Computed values

PBE gives CoGeTi [P6̄2m] (biaxial ε_∥ = +0.75%, (0001) plane) a lattice constant a of 6.223 Å, a lattice constant c of 3.721 Å, a density of 7.164 g/cm³, a mean distance to the nearest neighbour of 2.475 Å, a shortest distance from Ge to its first shell of neighbours of 2.400 Å and a longest distance from Ge to its first shell of neighbours of 2.671 Å. Experiment gives unstrained CoGeTi (Fe2P type, hexagonal, P-62m) a = 6.222, c = 3.727 Å (X-ray diffraction).
PBEsol predicts that rock-salt SrSe [Fm-3m] has a lattice constant a of 6.208 Å, a density of 4.625 g/cm³ and a mean distance to the nearest neighbour of 3.104 Å. In experiments on it, a = 6.243 Å (NaCl type, 298 K) and the density is 4.54 g/cm³.
r2SCAN gives Ga₃O₆Sc [Cm] (biaxial ε_∥ = +3%, (001) plane) a lattice constant a of 11.50 Å, a lattice constant b of 3.147 Å, a lattice constant c of 6.399 Å, a density of 5.257 g/cm³, a mean distance to the nearest neighbour of 1.912 Å and a shortest distance from O to its first shell of neighbours of 1.844 Å.
LDA predicts that MnFe5Se6 [P-3m1] (+1.2% biaxial strain in the (0001) plane) has a lattice constant a of 3.525 Å, a lattice constant c of 15.35 Å, a density of 8.119 g/cm³, a mean distance to the nearest neighbour of 2.389 Å, a shortest distance from Se to its first shell of neighbours of 2.374 Å and a longest distance from Se to its first shell of neighbours of 2.488 Å.
PBE+U predicts that Ag₂O₅SiV [P4/nmm] has a lattice constant a of 6.523 Å and a lattice constant c of 5.520 Å.
PBE predicts that CoNa₂O₄Ru [C2/m] (biaxial ε_∥ = +1.6%, (100) plane) has a lattice constant a of 10.83 Å, a lattice constant b of 3.076 Å, a lattice constant c of 5.383 Å, a density of 5.071 g/cm³, a mean distance to the nearest neighbour of 2.140 Å and a shortest distance from Co to its first shell of neighbours of 2.101 Å.
PBEsol gives Hf₂O₆PbSr [Amm2] a lattice constant a of 4.134 Å, a lattice constant b of 8.173 Å, a lattice constant c of 8.157 Å, a density of 9.012 g/cm³, a mean distance to the nearest neighbour of 2.152 Å and a shortest distance from O to its first shell of neighbours of 2.028 Å.
PBE+D3(BJ) gives MoSe₃TeW [P3m1] a lattice constant a of 3.331 Å, a lattice constant c of 13.01 Å, a density of 8.557 g/cm³, a mean distance to the nearest neighbour of 2.566 Å, a shortest distance from Mo to its first shell of neighbours of 2.528 Å and a longest distance from Mo to its first shell of neighbours of 2.703 Å.